DFT results

The (001) face of monoclinic W₂Mo₅ [#12] (10.5 Å thick film) was studied in DFT (PBE), where its E_surf equals 3.19 J/m². The (112̄0) face of rhombohedral GaAl₃O₆ [#148] (4.8 Å thick film) was studied in DFT (PBE) (remark: doubtful: it includes the strain energy of another functional's geometry), where its E_surf equals 1.28 J/m². The (11-20) surface of CrMo3C2N2 [P-6m2] (5.6 Å film) was studied in PET-OMAD-S (machine-learned potential), where its E_surf equals 2.72 J/m². The (112̄0) face of rhombohedral InGaPAs [#160] (4.1 Å thick film) was studied in DFT (PBE), where its E_surf equals 0.36 J/m². Within DFT (PBEsol), the (110) face of fct PtFe (3.8 Å thick film) is found to have an E_surf of 2.45 J/m². Within DFT (PBE), the (100) face of orthorhombic In₃Al₂As₂Sb₃ [#44] (8.9 Å thick film) is found to have an E_surf of 0.43 J/m². Within DFT (PBE), the (010) face of orthorhombic CoFe [#67] (8.1 Å thick film) is found to have an E_surf of 2.28 J/m². Within DFT (PBE), the (100) face of PbFCl-type BaHCl (4.3 Å thick film) (remark: doubtful: it includes the strain energy of another functional's geometry) is found to have an E_surf of 0.34 J/m². The (11-20) surface of GaAlPAs [P3m1] (3.9 Å film) was studied in DFT (PBEsol), where its E_surf equals 0.65 J/m². Within DFT (PBEsol), the (100) face of orthorhombic TiVSi₂ [#71] (5.1 Å thick film) is found to have an E_surf of 2.05 J/m². The (001) face of ε-FeSi-type NiSi (9.0 Å thick film) was studied in PET-OMat-S (machine-learned potential), where its E_surf equals 0.84 J/m². The (010) face of monoclinic Ga₃AlSb₄ [#8] (8.7 Å thick film) was studied in PBE+D4 (remark: doubtful: it includes the strain energy of another functional's geometry), where its E_surf equals 0.69 J/m². Within DFT (r2SCAN), the (100) face of monoclinic WMo [#12] (13.3 Å thick film) is found to have an E_surf of 3.26 J/m². Within MEAM (force field), the (110) face of cubic TiCo [#221] (10.4 Å thick film) is found to have an E_surf of 2.80 J/m². The (010) face of orthorhombic HfWCo₂Si₂ [#26] (14.1 Å thick film) was studied in PET-OMat-S (machine-learned potential), where its E_surf equals 2.50 J/m². Within PET-OMAD-S (machine-learned potential), the (101̄0) face of nickeline (NiAs) (9.5 Å thick film) is found to have an E_surf of 0.92 J/m². The (0001) face of trigonal Te (10.0 Å thick film) was studied in DFT (PBE) (remark: doubtful: it includes the strain energy of another functional's geometry), where its E_surf equals 0.41 J/m². The (110) face of tetragonal AuSn₃ [#123] (6.3 Å thick film) was studied in PET-MAD-S 1.6 (machine-learned potential), where its E_surf equals 0.45 J/m². The (100) face of tetragonal KMnP [#129] (3.8 Å thick film) was studied in SevenNet-0 (machine-learned potential) (remark: not the ground state), where its E_surf equals 0.64 J/m². Within TPSS, the (010) surface of GeSnO4 [Cmmm] (6.6 Å film) (remark: doubtful: it includes the strain energy of another functional's geometry) is found to have an E_surf of 0.86 J/m². The (100) face of orthorhombic Ga₃Al₂Sb₅ [#44] (4.3 Å thick film) was studied in PET-OMAD-S (machine-learned potential), where its E_surf equals 0.50 J/m². Within DFT (PBE), the (0001) surface of β-Sn3N4 [P63/m] (3.5 Å film) is found to have an E_surf of 0.79 J/m². The (0001) face of CrSi2-type TaGe₂ (9.1 Å thick film) was studied in DFT (PBE), where its E_surf equals 1.76 J/m². Within optB88-vdW, the (311) surface of Pd [Fm-3m] (10.5 Å film) (remark: doubtful: it includes the strain energy of another functional's geometry) is found to have an E_surf of 1.80 J/m². Experimentally, Pd (fcc, Fm-3m) has a mean surface energy of 2.1 J/m².